Simulation summary

With optB88-vdW//rev-vdW-DF2, we obtain for the reaction cymene* → cyclo[C(CH(CH2)(CH3))CHCHC(CH3)CHCH]* + H* on Ru(10-15) (cymene: p-cymene) (remark: not checked against measurements) a reaction energy at infinite separation of the adsorbed species of -0.37 eV.

Calculations on the reaction MoO(OH)* → MoO* + OH* on Mo/Si-terminated tetragonal MoSi2(110) with optB88-vdW//rev-vdW-DF2 (remark: this method puts whole depositions too far uphill) yield a reaction energy at infinite separation of the adsorbed species of 1.20 eV.

Calculations on SiF<sub>2</sub>* → SiF* + F* on Mo(110) with optB88-vdW//rev-vdW-DF2 (remark: not checked against measurements) yield a reaction energy at infinite separation of the adsorbed species of -0.45 eV.

Calculations on the reaction Al(CH3CH(CH2)CH3)3* + Ti(CH3)Cl3* → Al(CH3CH(CH2)CH3)3Cl* + Ti(CH3)Cl2* on Al-terminated γ-TiAl(110) with r2SCAN+rVV10//rev-vdW-DF2 (remark: this method puts whole depositions too far uphill; the energy of spin polarization is rev-vdW-DF2's; the slab's lower magnetic state isn't used) yield a reaction energy at infinite separation of the adsorbed species of 0.48 eV.

With HSE06-D3(BJ)//r2SCAN+rVV10, we obtain for the etch step (*Si)2SiF2 → the surface without it + SiF2(g) (SiF2 leaving; once the site has reacted with 1 F2) on Si(100) 2×1 with both atoms of every dimer bearing one F (cell area 1.18 nm²) (remark: not checked against measurements) a reaction energy excluding product desorption of 2.78 eV.

Calculations on the reaction Mo(CO)6 → Mo(CO)5* + CO at a full inhibitor layer of trimethoxy(phenyl)silane (bound by SiPh(OMe)3 + H* → SiC8H11O2* + CH4O; 2.1 per nm²) on amorphous SiO<sub>2</sub> with 4.1×10¹⁴ OH/cm² (supercell area of 1.45 nm²) with r2SCAN+rVV10 (remark: not checked against measurements; one patch of a glass that a learned potential made; the slab has a lower form) yield an E(adsorbed products) − E(separated reactants) of 1.10 eV and an overall energy change of reaction from isolated reactants to isolated products of 0.61 eV.

With r2SCAN+rVV10//rev-vdW-DF2, we obtain for Ta(NH<sub>3</sub>)Br<sub>3</sub>* → Ta(NH<sub>2</sub>)Br<sub>3</sub>* + H* on the N-terminated ε-TaN(10-11) surface (remark: this method puts whole depositions too far uphill) a reaction energy at infinite separation of the adsorbed species of -1.21 eV.

With RPBE//r2SCAN+rVV10, we obtain for the etch step *WOF3 + *F → WOF4(g) (the W is an adatom, and takes F from the terrace) on W(110) with 3.5×10¹⁴ F/cm² on its terrace (cell area 1.13 nm²) (remark: not checked against measurements) a ΔE<sub>rxn</sub> (to separated products) of 2.24 eV, a reaction energy excluding product desorption of 0.72 eV and an E<sub>des</sub>(product) of 1.51 eV.

Calculations on decomposition of adsorbed AlH<sub>2</sub>(CH<sub>2</sub>CHCH<sub>2</sub>) to adsorbed AlH<sub>2</sub> and adsorbed CH<sub>2</sub>CHCH<sub>2</sub> on Al/Ni-terminated NiAl(110) with optB88-vdW//rev-vdW-DF2 (remark: this method puts whole depositions too far uphill) yield a reaction energy at infinite separation of the adsorbed species of 0.36 eV.

With rev-vdW-DF2//r2SCAN+rVV10, we obtain for the reaction Ru(tmm)(CO)3 → C7H5O3Ru* + H* (by C-H scission, and then H2O leaves to the gas; Ru(tmm)(CO)3 = tricarbonyl(trimethylenemethane)ruthenium) at a full inhibitor layer of acetylacetone (enol) (bound by Hacac + OH* → C5H7O2* + H2O; 2.8 per nm²), less one molecule per cell, on wurtzite CoO(0001) with 5.7 bridging OH per nm² (a model of cobalt's native oxide) (1.40 nm² cell) (remark: not checked against measurements; other bonds change too; this method nearly closes the oxide's gap) an E(adsorbed products) − E(separated reactants) of 0.03 eV and an overall energy change of reaction from isolated reactants to isolated products of 0.75 eV.

Calculations on SiCl<sub>2</sub>I<sub>2</sub>_ad → SiCl<sub>2</sub>I_ad + I_ad on TiSi<sub>2</sub>(021) (C49 phase, Si termination, axes b > c > a) with r2SCAN+rVV10//rev-vdW-DF2 (remark: not checked against measurements; the surface itself rearranges; a bond is so stretched that an adsorbate may be little more than its pieces) yield a reaction energy at infinite separation of the adsorbed species of -1.71 eV.

Calculations on the etch step *Rh + *O → RhO(g) (the Rh is an adatom, and takes O from the terrace) on Rh(111) with 1.0×10¹⁴ O/cm² on its terrace (cell area 0.99 nm²) with r2SCAN+rVV10 (remark: not checked against measurements; its electronic state is in doubt; r2SCAN+rVV10's magnetism here may be an artefact) yield a reaction energy excluding product desorption of 0.20 eV.

Calculations on the reaction [C2H5O]* + HfCp(NMe2)3 → NMe2* + [C2H5O]Hf(C5H5)(NMe2)2 (HfCp(NMe2)3 = (cyclopentadienyl)tris(dimethylamido)hafnium) at a full inhibitor layer of ethanol (bound by EtOH + OH* → C2H5O* + H2O; 5.9 per nm²) on amorphous HfO<sub>2</sub> with 6.7×10¹⁴ OH/cm² (supercell area of 1.19 nm²) with optB88-vdW//r2SCAN+rVV10 (remark: not checked against measurements; in the adsorbed product the ligand only bridges to the surface; one patch of a glass that a learned potential made) yield an E(adsorbed products) − E(separated reactants) of 1.68 eV.

With r2SCAN+rVV10, we obtain for the reaction SiH4(g) → SiH3* + H* (dissociative adsorption; SiH3 goes to the In adatom and H to the In rest atom) at an adatom and the nearest rest atom (bare In and bare In) on clean InN(0001) surface with indium adatoms in a (2×2) arrangement (surface supercell of 1.30 nm²) (remark: not checked against measurements; other bonds change too) a ΔE<sub>rxn</sub> from the separated reactants to the product of -0.72 eV.

Calculations on the reaction CH2CHC* → CHCHC* + H* on Si-terminated TaSi2(10-12) with RPBE//rev-vdW-DF2 (remark: not checked against measurements; the surface itself rearranges) yield a reaction energy at infinite separation of the adsorbed species of -0.29 eV.

With optB88-vdW//rev-vdW-DF2, we obtain for CH<sub>2</sub>CHCHC* → CHCHCHC* + H* on Ir(211) (remark: not checked against measurements) a reaction energy at infinite separation of the adsorbed species of -0.27 eV.

With optB88-vdW//rev-vdW-DF2, we obtain for SiClF<sub>3</sub>_ads → SiF<sub>3</sub>_ads + Cl_ads on silicon-terminated Mo<sub>5</sub>Si<sub>3</sub>(110) (remark: not checked against measurements) a reaction energy at infinite separation of the adsorbed species of -1.35 eV.

Calculations on the reaction SiMe3(NMe2) → C5H14NSi* + H* (by C-H scission, with the H going to the surface's Cl; SiMe3(NMe2) = (dimethylamino)trimethylsilane) on Cu(100), with half a layer of Cl in fourfold hollows (c(2×2)) (supercell area of 1.01 nm²) with r2SCAN+rVV10 (remark: not checked against measurements) yield a ΔE<sub>rxn</sub> (separated reactants → adsorbed products, surface annealed) of 0.99 eV.

With r2SCAN+rVV10//rev-vdW-DF2, we obtain for the reaction Al(acac)* → Al* + acac* on Al/Ir-terminated IrAl(110) (acac: acetylacetonate) (remark: this method puts whole depositions too far uphill) a reaction energy at infinite separation of the adsorbed species of 1.50 eV.

With RPBE//rev-vdW-DF2, we obtain for SiCl<sub>2</sub>F<sub>2</sub>_ads → SiClF<sub>2</sub>_ads + Cl_ads on silicon-terminated NiSi<sub>2</sub>(111) (remark: not checked against measurements) a reaction energy at infinite separation of the adsorbed species of -0.69 eV.

Calculations on the reaction of adsorbed WBr5 with adsorbed H to form adsorbed WBr4 and adsorbed HBr on the Si-terminated (112) surface of WSi2 in the tetragonal structure with RPBE//rev-vdW-DF2 (remark: this method puts whole depositions too far uphill; the surface itself rearranges) yield a reaction energy at infinite separation of the adsorbed species of 1.25 eV.

With rev-vdW-DF2//r2SCAN+rVV10, we obtain for the reaction MoF6 → MoF4* + F* + F* (in which further bonds part too) on clean TiC(100) surface (supercell area of 1.21 nm²) (remark: not checked against measurements; other bonds change too) a ΔE<sub>rxn</sub> (separated reactants → adsorbed products, surface annealed) of -3.37 eV.

With RPBE//rev-vdW-DF2, we obtain for the reaction MeCpH* → (MeCp)* + H* on Si-terminated PtSi(011) (axes b < a < c) (MeCpH: 1-methylcyclopentadiene) (remark: not checked against measurements) a reaction energy at infinite separation of the adsorbed species of 0.09 eV.

Calculations on the reaction AlH2(iPr-amd)* → AlH2* + iPr-amd* on Al-terminated θ-CuAl2(001) (iPr-amd: N,N'-diisopropylacetamidinate) with rev-vdW-DF2 (remark: this method puts whole depositions too far uphill) yield a reaction energy at infinite separation of the adsorbed species of 0.08 eV.

Calculations on the reaction H2O(g) → OH* + H* (dissociative adsorption; OH goes to the Al atom and H to the N atom) at two top atoms that surface each other across a trough (bare Al and bare N) on clean AlN(10-10) surface (surface supercell of 1.23 nm²) with RPBE//r2SCAN+rVV10 (remark: not checked against measurements) yield a ΔE<sub>rxn</sub> from the separated reactants to the product of -2.28 eV.

Calculations on the reaction Mo((CH3)3CN)2(N(CH3)2)2(NH2)* → Mo((CH3)3CN)2(N(CH3)2)2(NH)* + H* on Mo/N-terminated β-Mo2N(001) with rev-vdW-DF2 (remark: this method puts whole depositions too far uphill) yield a reaction energy at infinite separation of the adsorbed species of -0.01 eV.

Calculations on the reaction Br* + H* → HBr(g) (recombinative desorption) at the two atoms of one dimer (Si-Br and Ge-H) on otherwise hydrogen-covered silicon (001)-(2×1) surface (surface supercell of 2.36 nm²) with ωB97M-V//r2SCAN+rVV10 with a CCSD(T) cluster correction (remark: not checked against measurements) yield a reaction energy with products at infinite separation of 2.80 eV.

Calculations on the reaction Ga-O + HF → Ga-F + H-O of one molecule with one Ga-O bond in non-crystalline InGaZnO<sub>4</sub> (at a representative 1.9 Å Ga–O bond, attacked Ga coordinated by 5 O, leaving O by 1 Ga and 3 In at 95°, 97° and 134° to the bond) with r2SCAN on r2SCAN+rVV10 geometries (remark: the same calculation in r2SCAN+rVV10 missed its lab check on reaction energies; a learned potential made the glass; other bonds change too; the search is unsure in glasses with a metal; the molecule falls apart with no barrier; the attacked bond doesn't fully break) yield a ΔE<sub>rxn</sub> (vs. free molecule + empty glass, negative = favourable) of 0.08 eV.

With optB88-vdW//rev-vdW-DF2, we obtain for the reaction Al(N(CH3)2)(C2H5)* → Al(N(CH3)2)* + C2H5* on Al/Sc-terminated Al3Sc(111) (remark: this method puts whole depositions too far uphill) a reaction energy at infinite separation of the adsorbed species of 0.66 eV.

With optB88-vdW//rev-vdW-DF2, we obtain for the reaction CHCHCHCHCH* + O* → CHCHCHCHC* + OH* on Co(0001) (remark: not checked against measurements) a reaction energy at infinite separation of the adsorbed species of 0.08 eV.

Calculations on the reaction CO2* → CO* + O* on Co/Si-terminated CoSi2(110) with optB88-vdW//rev-vdW-DF2 (remark: not checked against measurements) yield a reaction energy at infinite separation of the adsorbed species of -1.75 eV.

Calculations on the reaction Rh(CH<sub>2</sub>CHCH<sub>2</sub>)(CH<sub>2</sub>CHCH)* → Rh(CH<sub>2</sub>CHCH<sub>2</sub>)* + CH<sub>2</sub>CHCH* on Si-terminated MnP-type RhSi(011) (axes b < a < c) with r2SCAN+rVV10//rev-vdW-DF2 (remark: this method puts whole depositions too far uphill) yield a reaction energy at infinite separation of the adsorbed species of -0.31 eV.